LDA run on ordered Cd₀.₅Zn₀.₅SnO₃ in R3, No. 146, -0.75% isotropic strain within the (101̄0) plane finished: calculated energy gap = 1.35 eV